DFT results

[PBEsol] V3CAs (Cmcm), geometry optimized at the r²SCAN level, axis convention a < c < b: G/A (ballistic) across (111) = 0.664 ×10¹⁵ S/m²